First-principles data

beta-carborundum, Si self-interstitial, 3C polytype, charge +3, spin 1/2, about C3v symmetry, nucleus: C with 5 Si at 1.82 to 2.02 Å, 1.82 Å from the atom with the most spin by HSE06 hybrid DFT (remark: the cell is far too small for this state) => A(¹³C) principal value (smallest in magnitude) 63.5 MHz, middle principal component of the carbon-13 HFC tensor (ordered by magnitude) 63.5 MHz, principal ¹³C hyperfine coupling constant of largest magnitude 64.0 MHz, part of the ¹³C hyperfine constant a_iso due to core-electron spin polarization 1.94 MHz
cubic diamond (carbon), substitutional Mg adjacent to substitutional Sn, charge +1, spin 1/2, about Cs symmetry, nucleus: C with 3 C at 1.50 to 1.52 Å and 1 Sn at 1.99 Å, with the most spin, mean of 2 alike by HSE06 hybrid DFT => A(¹³C) principal value (smallest in magnitude) 12.0 MHz, middle principal component of the carbon-13 HFC tensor (ordered by magnitude) 12.2 MHz, principal ¹³C hyperfine coupling constant of largest magnitude 77.0 MHz, part of the ¹³C hyperfine constant a_iso due to core-electron spin polarization -25.6 MHz